* α-SiO2 (cristobalite) (101) functionalized with 4.9 NH2 groups per nm², etch step (*O)3SiF + HF(g) + HF(g) → (*O)2SiF2 + *OH + HF(g) (HF breaking the Si-O back bond, with a second HF as the proton's relay), cell area 1.63 nm²: HSE06-D3(BJ)//r2SCAN+rVV10 with a CCSD(T) cluster correction (remark: r2SCAN+rVV10 missed its lab check on barriers; the surface is metastable, as it has a lower form) activation energy from the adsorbed state 1.49 eV, TS energy relative to isolated reactants 0.44 eV, reverse barrier from the adsorbed products 0.64 eV